formula, system, method, remark, result
otherwise H-covered Ge(110), "reaction C2H4(g) → C2H4* (addition to dangling bonds; one C atom bonds to each site) at two top atoms that face each other across a trough (bare Ge and bare Ge), 1.36 nm² cell", transition-state theory on HSE06-D3(BJ)//r²SCAN+rVV10, r2SCAN+rVV10 missed its lab check on barriers, "log rate (base 10, s⁻¹ per free site) with the gas at 1 Torr as the initial state, at 300 °C 4.6; log rate (base 10, s⁻¹ per free site) with the gas at 1 Torr as the initial state, at 400 °C 4.2; log rate (base 10, s⁻¹ per free site) with the gas at 1 Torr as the initial state, at 500 °C 3.9; lg(k/s⁻¹), adsorbed state → TS, at 300 °C 10.6; lg(k/s⁻¹), adsorbed state → TS, at 400 °C 11.0; lg(k/s⁻¹), adsorbed state → TS, at 500 °C 11.2"
F-covered amorphous SiO2 (4.1 F atoms/nm²), "ligand transfer F* + SOCl2 → Cl* + SOFCl, which hands Cl to a top Si atom (originally bonded to 3 O and 1 F), surface area of 1.45 nm² per cell", transition-state theory on ωB97M-V//r²SCAN+rVV10 with a CCSD(T) cluster correction, "r2SCAN+rVV10 missed its lab check on barriers; one patch of a glass that a learned potential made; the surface is metastable, as it has a lower form", "lg(r/s⁻¹) per free surface site at 150 °C, starting from the gas at a pressure of 1 Torr -25.5; lg(r/s⁻¹) per free surface site at 250 °C, starting from the gas at a pressure of 1 Torr -20.4; lg(r/s⁻¹) per free surface site at 350 °C, starting from the gas at a pressure of 1 Torr -17.0; log10 of the rate coefficient in s⁻¹ for crossing the activation barrier from the adsorbed state, 150 °C -19.5; log10 of the rate coefficient in s⁻¹ for crossing the activation barrier from the adsorbed state, 250 °C -13.5; log10 of the rate coefficient in s⁻¹ for crossing the activation barrier from the adsorbed state, 350 °C -9.4"
H-covered Si(111), "reaction SnH4(g) + H* → SnH3* + H2(g) (exchange with a surface group; the molecule's Sn atom gives one of its own H atoms to the leaving group, and takes the surface's) at a surface Si atom, 1.15 nm² cell", transition-state theory on rev-vdW-DF2//r²SCAN+rVV10, not checked against measurements, lg(r/s⁻¹) per vacant site for reaction from the gas phase at 400 °C and 1 Torr -7.8; lg(r/s⁻¹) per vacant site for reaction from the gas phase at 600 °C and 1 Torr -4.8; lg(r/s⁻¹) per vacant site for reaction from the gas phase at 800 °C and 1 Torr -2.8; lg(r/s⁻¹) per vacant site for reaction from the gas phase at 1000 °C and 1 Torr -1.5
H-covered (0001) surface of GaN, "reaction SiH2Cl2(g) + H* → SiH2Cl* + HCl(g) (exchange with a surface group; the molecule's Cl atom bonds to the surface group's H atom, and the rest of the molecule stays on the surface) at a surface Ga atom, θ_H = 0.75 ML, cell area 1.05 nm²", transition-state theory on ωB97M-V//r²SCAN+rVV10, not checked against measurements; the products lie above the transition state, "log rate (base 10, s⁻¹ per free site) with the gas at 1 Torr as the initial state, at 700 °C -0.5; log rate (base 10, s⁻¹ per free site) with the gas at 1 Torr as the initial state, at 900 °C -0.1; log rate (base 10, s⁻¹ per free site) with the gas at 1 Torr as the initial state, at 1100 °C 0.3; log10 k (s⁻¹) for barrier crossing starting from an intermediate, 700 °C 5.8; log10 k (s⁻¹) for barrier crossing starting from an intermediate, 900 °C 6.9; log10 k (s⁻¹) for barrier crossing starting from an intermediate, 1100 °C 7.7"
ScF3(100) surface at its five-coordinated site, "ligand transfer F* + SiCl4 → Cl* + SiFCl3, which hands Cl to a top Sc atom (originally bonded to 5 F), surface area of 1.62 nm² per cell", transition-state theory on HSE06-D3(BJ)//r²SCAN+rVV10, r2SCAN+rVV10 missed its lab check on barriers, "lg(r/s⁻¹) per free surface site at 150 °C, starting from the gas at a pressure of 1 Torr 3.4; lg(r/s⁻¹) per free surface site at 250 °C, starting from the gas at a pressure of 1 Torr 2.9; lg(r/s⁻¹) per free surface site at 350 °C, starting from the gas at a pressure of 1 Torr 2.5; log10 of the rate coefficient in s⁻¹ for crossing the activation barrier from the adsorbed state, 150 °C 7.3; log10 of the rate coefficient in s⁻¹ for crossing the activation barrier from the adsorbed state, 250 °C 8.1; log10 of the rate coefficient in s⁻¹ for crossing the activation barrier from the adsorbed state, 350 °C 8.7"
bare (001) surface of monoclinic HfO2, "etch step *HfCl + HCl(g) → *HfCl-Cl + H (on 1 O), where Cl is shared with Hf (HCl splitting its H-Cl bond; once the site has reacted with 1 HCl), surface area of 1.06 nm² per cell", transition-state theory on r²SCAN+rVV10, "not checked against measurements; the surface is metastable, as it has a lower form", "lg(r/s⁻¹) per free surface site at 250 °C, starting from the gas at a pressure of 1 Torr 4.8; lg(r/s⁻¹) per free surface site at 600 °C, starting from the gas at a pressure of 1 Torr 3.9"
bare 2×1-reconstructed diamond(100) with symmetric dimers, "etch step CHF3(g) → CF2 (near the surface, with no covalent bond to it) + F (on 1 C) + H (on 1 C) (CHF3 breaking its C-F bond), simulation cell of 1.01 nm²", transition-state theory on rev-vdW-DF2//r²SCAN+rVV10, not checked against measurements; its electronic state is in doubt; other bonds change too; r2SCAN+rVV10's magnetism here may be an artefact, log10 of the rate of passage through the TS in s⁻¹ per free site from the gas-phase reactant at 1 Torr and 25 °C -21.5; log10 of the rate of passage through the TS in s⁻¹ per free site from the gas-phase reactant at 1 Torr and 250 °C -11.5; log10 of the rate of passage through the TS in s⁻¹ per free site from the gas-phase reactant at 1 Torr and 600 °C -5.9; log₁₀[k(25 °C)/s⁻¹] for reaction from the adsorbed complex -14.0; log₁₀[k(250 °C)/s⁻¹] for reaction from the adsorbed complex -3.0
β-Si3N4(0001) with 6.0 F and 6.0 NH per nm², "etch step (*N)2(*NH)SiF + FNO(g) → (*N)2SiF2 + *NH(NO) (FNO breaking the Si-N back bond (to *NH)), 1.50 nm² cell", transition-state theory on HSE06-D3(BJ)//r²SCAN+rVV10, r2SCAN+rVV10 missed its lab check on barriers; a lower path may exist; this method's largest rise lies between other states, log10 of the rate of passage through the TS in s⁻¹ per free site from the gas-phase reactant at 1 Torr and 25 °C -17.4; log10 of the rate of passage through the TS in s⁻¹ per free site from the gas-phase reactant at 1 Torr and 250 °C -9.9; log10 of the rate of passage through the TS in s⁻¹ per free site from the gas-phase reactant at 1 Torr and 600 °C -5.7; log₁₀[k(25 °C)/s⁻¹] for reaction from the adsorbed complex -10.6; log₁₀[k(250 °C)/s⁻¹] for reaction from the adsorbed complex -1.7; log₁₀[k(600 °C)/s⁻¹] for reaction from the adsorbed complex 3.0
Si0.5Ge0.5(100)-(2×1):H (one H per dimer atom), "etch step (*Ge)2(*SiH)Ge• + CH3F(g) → (*Ge)2(*SiH)GeF + CH3(g) (the dangling bond taking F from CH3F), simulation cell of 1.22 nm²", transition-state theory on HSE06-D3(BJ)//r²SCAN+rVV10 with a CCSD(T) cluster correction, this method missed its lab check on barriers; one random arrangement of the alloy; semilocal DFT tends to lower or remove radicals' barriers, log10 of the rate of passage through the TS in s⁻¹ per free site from the gas-phase reactant at 1 Torr and 25 °C -16.9; log10 of the rate of passage through the TS in s⁻¹ per free site from the gas-phase reactant at 1 Torr and 250 °C -7.8; log10 of the rate of passage through the TS in s⁻¹ per free site from the gas-phase reactant at 1 Torr and 600 °C -2.7; log₁₀[k(25 °C)/s⁻¹] for reaction from the adsorbed complex -10.3; log₁₀[k(250 °C)/s⁻¹] for reaction from the adsorbed complex -0.3
hydroxylated hexagonal-phase La2O3 (0001) (OH coverage = 10.0 nm⁻²), "reaction OH* + N2H4 → NHNH2* + H2O (surface group's replacement), A = 1.20 nm² per surface cell", transition-state theory on r²SCAN+rVV10, not checked against measurements; the barrier may be largely the molecule's release from another site; the products lie above the transition state; the saddle may be that of another motion, "log rate (base 10, s⁻¹ per free site) with the gas at 1 Torr as the initial state, at 100 °C -2.8; log rate (base 10, s⁻¹ per free site) with the gas at 1 Torr as the initial state, at 200 °C -2.0; log rate (base 10, s⁻¹ per free site) with the gas at 1 Torr as the initial state, at 300 °C -1.5; log rate (base 10, s⁻¹ per free site) with the gas at 1 Torr as the initial state, at 400 °C -1.1; lg(k/s⁻¹), adsorbed state → TS, at 100 °C -2.1; lg(k/s⁻¹), adsorbed state → TS, at 200 °C 0.9"
bare Al(111), "reaction InMe3 → InMe2* + Me* (dissociative adsorption), 1.10 nm² cell", transition-state theory on rev-vdW-DF2//r²SCAN+rVV10, r2SCAN+rVV10 missed its lab check on barriers, "log rate (base 10, s⁻¹ per free site) with the gas at 1 Torr as the initial state, at 400 °C 4.3; lg(k/s⁻¹), adsorbed state → TS, at 100 °C 11.5; lg(k/s⁻¹), adsorbed state → TS, at 200 °C 11.7; lg(k/s⁻¹), adsorbed state → TS, at 300 °C 11.8; lg(k/s⁻¹), adsorbed state → TS, at 400 °C 11.9"
otherwise bare InN(10-10), "reaction NH3(g) + H* → NH2* + H2(g) (exchange with a surface group; the molecule's H atom bonds to the surface group's H atom, and the rest of the molecule stays on the surface) at a surface In atom, A = 1.61 nm² per surface cell", transition-state theory on RPBE//r²SCAN+rVV10, not checked against measurements; a lower path may exist, "log rate (base 10, s⁻¹ per free site) with the gas at 1 Torr as the initial state, at 400 °C -1.6; log rate (base 10, s⁻¹ per free site) with the gas at 1 Torr as the initial state, at 550 °C -0.7; log rate (base 10, s⁻¹ per free site) with the gas at 1 Torr as the initial state, at 700 °C -0.1; lg(k/s⁻¹), adsorbed state → TS, at 400 °C 2.8; lg(k/s⁻¹), adsorbed state → TS, at 550 °C 4.8; lg(k/s⁻¹), adsorbed state → TS, at 700 °C 6.2"
"H/Ge(001)-(2×1), H-covered everywhere but the reaction site", "reaction Si2H6(g) → SiH3* + SiH3* (dissociative adsorption; SiH3 goes to the Ge atom and SiH3 to the Sn atom) at neighbouring atoms of two dimers in one row (bare Ge and bare Sn), A = 2.56 nm² per surface cell", transition-state theory on rev-vdW-DF2//r²SCAN+rVV10, r2SCAN+rVV10 missed its lab check on barriers; a lower path may exist, "log rate (base 10, s⁻¹ per free site) with the gas at 1 Torr as the initial state, at 300 °C -1.6; log rate (base 10, s⁻¹ per free site) with the gas at 1 Torr as the initial state, at 400 °C -1.2; log rate (base 10, s⁻¹ per free site) with the gas at 1 Torr as the initial state, at 500 °C -0.9; lg(k/s⁻¹), adsorbed state → TS, at 300 °C 6.0; lg(k/s⁻¹), adsorbed state → TS, at 400 °C 6.8; lg(k/s⁻¹), adsorbed state → TS, at 500 °C 7.4"
fluorinated wurtzite ZnO(10-10) with 11.9 F/nm², "ligand transfer F* + PCl3 → Cl* + PFCl2, which hands Cl to a top Zn atom (originally bonded to 4 F and 1 O), surface area of 1.34 nm² per cell", transition-state theory on rev-vdW-DF2//r²SCAN+rVV10, "r2SCAN+rVV10 missed its lab check on barriers; a higher saddle may lie on the way; the barrier may be largely the molecule's release from another site; the surface is metastable, as it has a lower form", "lg(r/s⁻¹) per free surface site at 150 °C, starting from the gas at a pressure of 1 Torr -2.1; lg(r/s⁻¹) per free surface site at 250 °C, starting from the gas at a pressure of 1 Torr -1.6; lg(r/s⁻¹) per free surface site at 350 °C, starting from the gas at a pressure of 1 Torr -1.2; log10 of the rate coefficient in s⁻¹ for crossing the activation barrier from the adsorbed state, 150 °C 5.3; log10 of the rate coefficient in s⁻¹ for crossing the activation barrier from the adsorbed state, 250 °C 6.6; log10 of the rate coefficient in s⁻¹ for crossing the activation barrier from the adsorbed state, 350 °C 7.5"
"hydroxylated β-Ga2O3(010) surface (5.8 terminal OH nm⁻², 5.8 bridging OH nm⁻²)", "reaction OH* + EtOH → OEt* + H2O (surface group's replacement), A = 1.37 nm² per surface cell", transition-state theory on ωB97M-V//r²SCAN+rVV10, not checked against measurements; the barrier may be largely the molecule's release from another site; the products lie above the transition state, "log rate (base 10, s⁻¹ per free site) with the gas at 1 Torr as the initial state, at 200 °C 3.7; log rate (base 10, s⁻¹ per free site) with the gas at 1 Torr as the initial state, at 300 °C 3.2; log rate (base 10, s⁻¹ per free site) with the gas at 1 Torr as the initial state, at 400 °C 2.8; lg(k/s⁻¹), adsorbed state → TS, at 100 °C 3.0; lg(k/s⁻¹), adsorbed state → TS, at 200 °C 5.1; lg(k/s⁻¹), adsorbed state → TS, at 300 °C 6.4"
hydroxylated rutile SnO2(110) with 4.7 terminal and 4.7 bridging OH groups per nm², "reaction O-H* + ZnMe2 → O-ZnMe* + CH4 (first ligand exchange), A = 1.29 nm² per surface cell", transition-state theory on RPBE//r²SCAN+rVV10, r2SCAN+rVV10 missed its lab check on barriers; sensitive to the slab's thickness, "log rate (base 10, s⁻¹ per free site) with the gas at 1 Torr as the initial state, at 100 °C -9.7; log rate (base 10, s⁻¹ per free site) with the gas at 1 Torr as the initial state, at 200 °C -7.4; log rate (base 10, s⁻¹ per free site) with the gas at 1 Torr as the initial state, at 300 °C -5.9; log rate (base 10, s⁻¹ per free site) with the gas at 1 Torr as the initial state, at 400 °C -4.8"